DFT results

WCo2Pt (space group I-4m2) | DFT-r2SCAN | computed band gap with spin-orbit coupling 0.00 eV
Rb6HgS4 (space group P6_3mc) | r2SCAN+rVV10 | electrons per atom (filled shells, Rb 4p) 6.0 | band centre from the valence band top (filled shells, Rb 4p) -10.62 eV | electrons per atom (filled shells, Hg 5d) 10 | band centre from the valence band top (filled shells, Hg 5d) -5.59 eV | electrons per atom (filled shells, S 3p) 5.3 | band centre from the valence band top (filled shells, S 3p) -0.67 eV